Crystal  Symmetry  Case  Method  Remark  Surface energy per unit area [J m⁻²]
RbAuSn3(105)  I4mm  -  r²SCAN  -  0.44
La4Sn5Si2(001)  P2/m  -  r²SCAN  perhaps lowered by a distortion  0.65
LiGdTe2(0001)  P3m1  -  r²SCAN  -  0.36
Cd2GeO4(210)  Pnma  -  r²SCAN  -  0.55
W2B(001)  I4/mcm  -  RPBE  -  2.82
SnSe3(151)  Cmcm  another cut  r²SCAN+rVV10  perhaps lowered by a distortion  0.20
Ag8Cd3Ge4TaTe12Se4(100)  Cm  -  r²SCAN+rVV10  -  0.35
ScAg2Cd  Fm-3m  (331) surface  r²SCAN  -  1.25
V5GeSi2  I4/mcm  (114) surface  GGA-PBEsol  -  2.62
BiBO3  P21/c  (100) surface  r²SCAN  -  0.24
TaMo(010)  Cmmm  -  r²SCAN+rVV10  -  3.05
V2CAs MAX phase(10-12)  -  -  r²SCAN  -  1.81
Fe5Pt6Al(021)  Cmmm  -  r²SCAN  -  2.13
IrSi64(12-32)  R-3m  -  r²SCAN  perhaps lowered by a distortion  1.42
Ti4SnC3  P63/mmc  (10-10) surface  r²SCAN  -  1.98
Ni3S8  R-3  (02-21) surface  r²SCAN+rVV10  -  0.73
La2Te2S(001)  Cmc2_1  -  r²SCAN+rVV10  -  0.63
Ca3AsN  Pm-3m  (110) surface  r²SCAN  -  0.91
Sc3Ga4  Cmcm  (010) surface  r²SCAN  -  1.21
HfZrC  C2/m  (31-1) surface  r²SCAN  -  1.88
ScMo2O6(210)  P4_2/mnm  -  r²SCAN  -  0.93
AgCu7Ga8O16(100)  P1  -  r²SCAN  -  0.95
Zr2Fe3Al(0001)  P6_3/mmc  -  r²SCAN  -  2.24
NdMoBO6(011)  P2_1/c  -  r²SCAN  -  0.70
scheelite SmVO4(001)  -  -  r²SCAN  -  0.85
Mg11Cd4SnTe16  I-42m  (312) surface  r²SCAN  perhaps lowered by a distortion  0.42
Sr15BeCo8Nb8O48  P1  (11-1) surface, no spin  r²SCAN+U  may be polar  1.29
MgZrO3(11-26)  R3c  -  r²SCAN  -  1.78
ThCr2Si2C(113)  P4/mmm  no spin  LDA  -  2.29
Ag3SeF2(114)  Immm  -  r²SCAN+rVV10  -  0.60
Y3Pt5Cu2(210)  P4/mbm  -  r²SCAN  -  1.54
BaPd3Cu2(11-21)  P6/mmm  -  r²SCAN+rVV10  -  1.49